Computed values

[PBEsol] Ti3VSi3Ge in Pm: electronic density of states near the Fermi level (within about 0.2 eV) = 0.635 states/eV per atom
[PBE+D3(BJ)] tetragonal RbHg4As3 in P4/mmm, with the lattice vectors of CsHg4As3: electronic density of states near the Fermi level (within about 0.2 eV) = 0.374 states/eV per atom
[PBE] cubic BaSrNb2O6 in Fm-3m, with the lattice vectors of BaSrTi2O6: electronic density of states near the Fermi level (within about 0.2 eV) = 0.234 states/eV per atom
[WC] cubic CaSrHg2 in Fm-3m: electronic density of states near the Fermi level (within about 0.2 eV) = 0.603 states/eV per atom, average electron speed at the Fermi level = 6.692 10⁵ m/s
[PBE] orthorhombic HfTa2Nb2C5 in Imm2, (001) in-plane biaxial strain of +3%: electronic density of states near the Fermi level (within about 0.2 eV) = 0.316 states/eV per atom, strain energy = 37.45 meV/atom, mean in-plane stress (negative in compression) = 16.88 GPa
[PBEsol] rhombohedral LiPd4AuAl2 in R-3m: electronic density of states near the Fermi level (within about 0.2 eV) = 0.376 states/eV per atom
[TPSS] B2 RuAl in Pm-3m, +1.5% biaxial strain in the (111) plane, other dimensions held: electronic density of states near the Fermi level (within about 0.2 eV) = 0.814 states/eV per atom, average electron speed at the Fermi level = 5.416 10⁵ m/s
[PW91] orthorhombic Hf2TiNbN4 in Pmmm, (100) in-plane biaxial strain of +1%: electronic density of states near the Fermi level (within about 0.2 eV) = 0.399 states/eV per atom